Computed values

compound; space group; case; theory; remark; specific surface energy [J/m^2]
(001)-oriented Ba2LaGaSe5 surface; #46; -; r2SCAN meta-GGA; -; 0.53
(10-11)-oriented CoNi2Be3 surface; #164; non-spin-polarized; r2SCAN meta-GGA; -; 3.00
LiMgAlO3; Imm2; (103) surface; r2SCAN meta-GGA; -; 1.09
Ge3Si; I-42d; (101) surface; r2SCAN meta-GGA; -; 1.25
Li3NiIr5Zn; Cm; (31-1) surface, no spin; DFT (PBEsol); -; 2.03
Zr2Co6B; Fm-3m; (110) surface; r2SCAN meta-GGA; -; 2.68
(001)-oriented Hf2TiNb3O9N3 surface; #4; -; r2SCAN meta-GGA; -; 1.44
(110)-oriented BiTeI surface; #216; -; r2SCAN+rVV10; -; 0.25
(011)-oriented LaNdRhIrO6 surface; #4; -; r2SCAN meta-GGA; may be polar; 1.69
Zn2HfTiN4; Pc; (011) surface; r2SCAN meta-GGA; -; 1.74
Cd3SiAs3; P2/c; (111) surface; r2SCAN+rVV10; -; 0.61
(11-20)-oriented Ti3Ru3AsP2 surface; #189; -; r2SCAN+rVV10; -; 2.26